crystal  system  method  remark  shortest bond from adsorbate Ni to surface Si [Å]  shortest bond from adsorbate Ni to surface Ni [Å]  shortest bond from adsorbate N to surface Ni [Å]  shortest bond from adsorbate N to surface Si [Å]  longest Ni-N bond length within the adsorbate [Å]  longest C-N bond length within the adsorbate [Å]
Ni(Me-amd)2 adsorbed on Ni/Si-terminated NiSi(111) precovered with 7.8 Ni per nm²  1.54 nm² cell, Me-amd: N,N'-dimethylacetamidinate  rev-vdW-DF2  the surface itself rearranges  2.26  2.34  1.93  1.83  2.06  1.48